Computed values

Within HSE06, substitutional Zn on an Al site near the amorphous Al2O3/amorphous In3GaZn2O8 interface (at a depth of 0.7 Å in amorphous Al2O3 from interface 2, 5-fold coordinated by O) (remark: one site in one model; shallow levels aren't counted) is found to have a stable charge state q at E_F = E_V (amorphous In3GaZn2O8) of 0.00 e and an equilibrium charge state at E_F = E_C in a-In3GaZn2O8 of -1 e.
Within r2SCAN+rVV10, the etch step Cl2(g) → Cl (on a further Si) + Cl (on a further Si), with the surface's Si-Si and Si-Si parted, and Si-F formed (the first reaction of Cl2 near the Si-Si back bond of (*Si)SiF3; once the site has reacted with 2 F2) on (111) surface of silicon with every outermost atom terminated by a single fluorine atom (1.15 nm² surface cell) (remark: an adsorbed atom starts beneath the surface) is found to have a ZPE correction to the activation energy from the adsorbed state of -0.02 eV, a ZPE correction to the transition-state energy relative to the separated reactants of 0.00 eV and a ΔZPE for reactant adsorption of 0.01 eV.
Within a mean-field microkinetic model on optB88-vdW//rev-vdW-DF2 (worse than guessing on published processes), the Co(acac)3/purge/Si2H6/purge thermal ALD cycle for CoSi2 on CoSi2(110) (Co/Si termination) (doses: 10 Pa for 2 s then 100 Pa for 10 s, with 5 s purges, acac: acetylacetonate) (remark: this model missed its lab check; the model has no sink for the precursor's carbon, so any that stays limits growth; no growth of CoSi2, with solid C favoured; that may be false, as this functional puts deposition too far uphill) is found to have a net growth per cycle (GPC) of Co at 400 °C of 0.00 atoms/nm² and a net growth per cycle (GPC) of Si at 400 °C of 0.00 atoms/nm².
Within r2SCAN, oxygen on the phosphorus sublattice at the In-core 90° Shockley partial dislocation in indium(III) phosphide (space group No. 216) (Burgers vector 1/6⟨112⟩, line along ⟨110⟩, glide plane (111), core structure: glide set, with the double-period reconstruction, one defect per 16.7 Å of line) is found to have a nearest-neighbor distance of O in bulk, q = +1 of 2.35 angstrom and a Löwdin atomic charge on O in the bulk (q = +1) of -0.72 e.
Within r2SCAN + harmonic transition-state theory, B_i diffusion in divanadium nitride (space group No. 162) (easiest diffusion direction, lying in (001)) (remark: not checked against measurements; the lowest interstitial has a host atom off its site, which may take a high barrier to reach; in the undisturbed crystal it would dissolve less, bind to vacancies more strongly and perhaps move faster; one saddle of the network is mostly a move of host atoms, with an assumed prefactor) is found to have a log10 of the diffusion coefficient in m²/s at 100 °C of -38.6, a log10 of the diffusion coefficient in m²/s at 400 °C of -24.2, a log10 of the diffusion coefficient in m²/s at 800 °C of -17.6, an Arrhenius activation energy E_a of diffusion at 400 °C of 2.39 eV and a log₁₀ of the diffusivity prefactor in m²/s at 400 °C of -6.3.
Within r2SCAN+rVV10, a single Sb adatom on bare TiC(100) (unreacted with the surface) (remark: this method missed its lab check) is found to have an adatom binding energy E_b, free-atom reference (positive = bound) of 2.71 eV.
Sr replacing Si (SrSi) in β-silicon nitride (space group No. 176) was studied in DD-RSH-CAM (remark: the carriers may be the host's own; a charge may not be stable), where its ε(+4/+3) − E_v equals 0.68 eV and its E_c − ε(+4/+3) equals 6.19 eV.
W on the Ni sublattice at the Σ5 (210)[001] symmetric tilt GB of NiSi2 with the fluorite structure (areal solute density 1/1.30 nm⁻²) was studied in PBEsol (remark: not checked against measurements; the cut leaves faces that lie above the crystal's plain ones), where its Rice-Wang strengthening energy per solute atom (positive = strengthening, negative = embrittling), solute in its most stable site on either fracture surface equals 0.50 eV.
Within r2SCAN, Si replacing Al next to C replacing O (SiAl–CO) in sapphire (aluminium oxide) (charge +2, C1 symmetry, local vibrational mode: the only one, shared by the defect's C and Si) is found to have a fraction of the mode's kinetic energy localized on the defect's C atom of 0.68, a fraction of the mode's kinetic energy localized on the defect's Si atom of 0.17 and a vibration angle of the defect's C atom with respect to the c-axis of 49 °.
A freestanding (11-20) thin film (t = 0.65 nm) of molybdenum phosphide (space group No. 187) (slab of 4 atomic layers, ordered N adlayer (5.6 atoms/nm²) on the top surface) was studied in r2SCAN (remark: magnetic here, unlike the bulk, perhaps spuriously), where its perpendicular offset Δz of N above the highest-lying atom of the film equals 0.42 angstrom, its minimum distance between adsorbed N and its nearest P neighbor equals 1.74 angstrom and its minimum distance between adsorbed N and its nearest Mo neighbor equals 1.99 angstrom.
Vacancy-mediated Sb diffusion in trimolybdenum silicide (space group No. 223) (at a Mo lattice site with a paired Mo vacancy, rich limits bounded by the pure elements or by spontaneously forming vacancies, no competing compounds included) was studied in optB86b-vdW on r2SCAN geometries (remark: the same calculation in r2SCAN missed its lab check; an upper bound; diffusion in real samples may be far faster), where its activation energy of diffusion with equilibrium vacancies, Mo-rich equals 3.47 eV and its activation energy of diffusion with equilibrium vacancies, Si-rich equals 3.06 eV.
Within r2SCAN+rVV10, the band of the C-C stretch of CH bonded to two C and Ru (the 3rd highest in wavenumber of 5 such; one mode per cell) at the reacting site after the step RuCp2 → Ru(C5H5)* + C5H5* on bare Ru(0001) (1.0 nm² cell) (remark: the product may have lower forms) is found to have an average bond length for the stretching mode of 1.425 angstrom and a Cartesian interatomic force constant along the bond of 27.9 eV/Å².